DFT results

Calculations on Ti2TaNbCu8 in C2/m, monoclinic ((010) in-plane biaxial strain of +2%) with WC yield a DOS within ~0.4 eV of E<sub>F</sub> of 0.454 states/eV per atom.

Calculations on IrPdO<sub>4</sub> in Cmmm, No. 65 with HSE06 yield a DOS within ~0.4 eV of E<sub>F</sub> of 0.128 states/eV per atom, a spin polarisation near the Fermi level of -17.60 % and a largest single-site spin moment (m<sub>max</sub>) of 0.582 Bohr magnetons.

With HSE12s, we obtain for In2Sc2Ni in Fmmm a DOS within ~0.4 eV of E<sub>F</sub> of 0.589 states/eV per atom.

Calculations on Al<sub>3</sub>ZnP<sub>2</sub> in C2/m, No. 12 with PBEsol yield a DOS within ~0.4 eV of E<sub>F</sub> of 0.378 states/eV per atom, a polycrystalline shear modulus in the Voigt-Reuss-Hill approximation of 20.35 GPa, a modulus of elasticity (Hill average) of 56.25 GPa, a maximum phonon frequency at Γ (simulation cell) of 389.6 1/cm, a mixing energy relative to Al<sub>2</sub>P and Zn<sub>2</sub>P in the P-3m1 structure of 9.143 meV atom⁻¹ and a ν<sub>VRH</sub> of 0.382.

With PBEsol, we obtain for Y<sub>8</sub>Si<sub>5</sub>C in I-4, No. 82 a DOS within ~0.4 eV of E<sub>F</sub> of 0.422 states/eV per atom.

Calculations on Ta<sub>2</sub>NbRh<sub>9</sub> in P-3m1, No. 164 with LDA yield a DOS within ~0.4 eV of E<sub>F</sub> of 0.610 states/eV per atom.

Calculations on SrCaRh2Sn2 in Imma with AM05 yield a DOS within ~0.4 eV of E<sub>F</sub> of 0.707 states/eV per atom.

With r²SCAN, we obtain for Pd2CuSn2 in C2/m a DOS within ~0.4 eV of E<sub>F</sub> of 0.275 states/eV per atom and a maximum phonon frequency at Γ (simulation cell) of 185.4 1/cm.